Computed values

compound, case, functional, electron affinity [eV]
WTe2, "sheet, two layers, turned 180°, Te over a hollow", rev-vdW-DF2, 3.8
cobalt(II) bromide, "isolated sheet, 2L, θ = 180°, Br aligned over a deeper Br atom", LDA+U, 4.8